Computed values

We ran a photodiode's simulation (drift-diffusion, with HSE06's gap and AMSET on r2SCAN's bands) on InGaSeS in P3̄m1 and found that its photodiode cut-off frequency is 31.42 GHz, its product of 3 dB bandwidth and QE is 21.67 GHz and its saturation photocurrent density is 5905.2 A/cm².